DFT results

Compound, Space group, System, Theory, Remark, Result
tetragonal Zr3Cu2, "I4/mmm, No. 139", -, mBEEF, -, calculated energy band gap 0.00 eV
cubic CsLiTeO4, "F-43m, No. 216", -, SevenNet-l3i5 (machine-learned potential), -, Hill shear modulus 10.00 GPa; modulus of elasticity (Hill average) 26.54 GPa; elastic tensor component C11 31.90 GPa; elastic tensor component C12 22.43 GPa; elastic tensor component C44 16.41 GPa; Poisson's ratio from the Hill-averaged bulk and shear moduli 0.327
NaAsS2, Pm, -, PET-OMat-S (machine-learned potential), without LO-TO splitting, top zone-centre optical mode 408 cm-1
hexagonal Te2Se, "P6_3mc, No. 186", at 1.5 gigapascals, r2SCAN+D3(BJ), -, mean atomic volume 29.0 Å^3/atom